{"compound": "InAl5SbAs5", "space_group": "Cm", "method": "WC", "remark": "doubtful: it includes the strain energy of another functional's geometry", "energy of mixing from In6SbAs5 and Al6SbAs5 in the Cm structure [meV/atom]": 5.668}
{"compound": "Li2Bi2O2SSe", "space_group": "P4mm", "method": "rVV10", "mean electron effective mass [m_e]": 0.30}
{"compound": "AgAsSe", "space_group": "Pnma", "method": "GGA-PBEsol", "calculated band gap [eV]": 0.00}
{"compound": "GaPdCaGe", "space_group": "R3m", "method": "r²SCAN", "lattice constant a [Å]": 4.246, "lattice constant c [Å]": 16.09, "density [g/cm³]": 5.727, "mean distance to the nearest neighbour [Å]": 2.660}
{"compound": "LuRbTe2", "space_group": "P6_3/mmc", "method": "HSE", "calculated band gap [eV]": 2.13}
{"compound": "AlS", "space_group": "P6_3/mmc", "system": "under 1.5 GPa", "method": "r2SCAN+D3(BJ)", "volume [Å³/atom]": 20.8}
{"compound": "NbPt2", "space_group": "I4/mmm", "method": "HSEsol", "calculated band gap [eV]": 0.00}
{"compound": "Al3GaAsP3", "space_group": "P3m1", "method": "GGA-PBEsol", "volume [Å³/atom]": 21.0}
{"compound": "Pb4SeS3", "space_group": "Pm-3m", "method": "r2SCAN+SOC", "remark": "doubtful: it includes the strain energy of another functional's geometry", "energy of mixing from PbSe and PbS in the Fm-3m structure [meV/atom]": 10.06}
{"compound": "CdZnGe2P3As", "space_group": "P1", "method": "MACE-MPA-0 (machine-learned potential)", "volume [Å³/atom]": 22.6}
{"compound": "Ni2B", "space_group": "I4/mcm", "system": "-2.4% uniaxial deformation along [001]", "method": "r²SCAN", "lowest optical phonon at the zone centre (negative if imaginary) [cm⁻¹]": 162.5}
{"compound": "β-Ga2O3", "space_group": "C2/m", "system": "biaxially strained by +2.4% in the (100) plane", "method": "TM", "calculated smallest direct gap [eV]": 2.358, "experiment": "unstrained Ga2O3 (β, monoclinic, C2/m): smallest direct gap 4.76 eV"}
{"compound": "Pt3Ru", "space_group": "Cmmm", "method": "LDA", "density of states within about 0.2 eV of the Fermi level [states/eV per atom]": 1.563, "mean Fermi velocity [10⁵ m/s]": 3.084}
{"compound": "Ti3NbCN3", "space_group": "P4/mmm", "method": "r²SCAN", "volume [Å³/atom]": 10.0}
{"compound": "Al2YSc3N6", "space_group": "P-3m1", "method": "GGA-PBEsol", "bulk modulus [GPa]": 213}
{"compound": "HfLa2BaO6", "space_group": "R3", "method": "RS-DDH", "calculated smallest direct gap [eV]": 6.472}
{"compound": "Zn2CdS3", "space_group": "Cc", "system": "under 2 GPa", "method": "LDA", "volume [Å³/atom]": 20.0}
{"compound": "LaSrO4", "space_group": "Cm", "method": "PET-OMat-S (machine-learned potential)", "remark": "without LO-TO splitting", "highest zone-center phonon frequency [cm-1]": 1026}
{"compound": "GaAuMgSr", "space_group": "R3m", "method": "GGA-PBEsol", "volume [Å³/atom]": 24.9}
{"compound": "CsKO", "space_group": "R3m", "method": "GGA-PBEsol", "remark": "doubtful", "lattice constant c [Å]": 18.73}
{"compound": "Sn2Ge7Si", "space_group": "Imm2", "method": "PET-OMAD-S (machine-learned potential)", "bulk modulus [GPa]": 59}
{"compound": "VRh2Ni", "space_group": "P4/mmm", "method": "HSE", "elastic Debye temperature [K]": 481.8}
{"compound": "In3P2", "space_group": "P-3m1", "method": "PBEsol+D3", "remark": "doubtful: it includes the strain energy of another functional's geometry", "formation energy [eV/atom]": 0.07}
{"compound": "Au2HfMg", "space_group": "Fm-3m", "method": "LDA", "volume [Å³/atom]": 17.5}
{"compound": "IrNbTaTi", "space_group": "F-43m", "system": "biaxially strained by -1.5% in the (001) plane", "method": "GGA-PBEsol", "lowest optical phonon at the zone centre (negative if imaginary) [cm⁻¹]": 159.7}
{"compound": "In2AuPd", "space_group": "Fm-3m", "system": "fixed PdNiIn2 cell", "method": "LDA", "density of states within about 0.2 eV of the Fermi level [states/eV per atom]": 0.213, "mean Fermi velocity [10⁵ m/s]": 12.58}
{"compound": "B20 AlPt", "space_group": "P2_13", "system": "biaxially strained by +1.6% in the (111) plane", "method": "r²SCAN", "lattice constant a [Å]": 4.907, "density [g/cm³]": 12.49, "mean distance to the nearest neighbour [Å]": 2.603, "shortest distance from Al to its first shell of neighbours [Å]": 2.597, "longest distance from Al to its first shell of neighbours [Å]": 2.659, "strain normal to the (111) plane [%]": -1.470, "experiment": "unstrained AlPt (FeSi type (B20), P213): a = 4.864 Å; unstrained AlPt (P213): density 12.8 g/cm³ (X-ray)"}
{"compound": "CdMgSe2", "space_group": "Cm", "method": "LDA", "volume [Å³/atom]": 26.2}
{"compound": "PtCoF6", "space_group": "R-3", "system": "biaxially strained by -0.8% in the (10-10) plane", "method": "SevenNet-l3i5 (machine-learned potential)", "lowest optical phonon at the zone centre (negative if imaginary) [cm⁻¹]": 106.1}
{"compound": "AlAgZr", "space_group": "P-6m2", "method": "r2SCAN-L", "formation energy [eV/atom]": -0.28}
{"compound": "AlGaScN3", "space_group": "I4mm", "method": "r²SCAN", "lattice constant a [Å]": 3.056, "lattice constant c [Å]": 12.65, "density [g/cm³]": 5.165, "mean distance to the nearest neighbour [Å]": 2.028, "shortest distance from Ga to its first shell of neighbours [Å]": 1.995, "longest distance from Ga to its first shell of neighbours [Å]": 2.231}
{"compound": "Al5Rh", "space_group": "P-62m", "method": "LDA", "volume [Å³/atom]": 14.7}